Calculated properties

rVV10 gives a sheet of ScInTe3 (space group Cmc21) (2 layers) an ionization energy of 5.3 eV.
r²SCAN+SOC gives the (010) facet of Pb₃S₂Se (space group Immm) (12.0 Å film) an ionization energy of 4.7 eV.
LDA predicts that a freestanding sheet of α-tin monoxide (3 layers) has an ionization energy of 4.6 eV. As measured, SnO (P4/nmm) has an ionisation energy of 4.65 eV (film, p-type, measured in air, photoelectron spectroscopy in air).
HSE06 predicts that the (010) facet of In₅NP₃As (space group Cm) (4.0 Å film) has an ionization energy of 5.9 eV.
HISS predicts that the (112̄0) facet of rubidium hexafluorobismuthate (space group R3̄) (15.7 Å film) has an ionization energy of 12.4 eV.
LDA predicts that a freestanding sheet of InSb₃S₆ (space group Cmc2₁) (1 layer) has an ionization energy of 5.8 eV.
HISS gives the (010) surface of Cd2Hg2STe3 (space group Cm) (9.0 Å film) an ionization energy of 6.0 eV.
HSEsol gives the (100) facet of Sn₃Ge₂Si (space group I4̄m2) (6.5 Å film, hydrogen-capped) an ionization energy of 5.0 eV.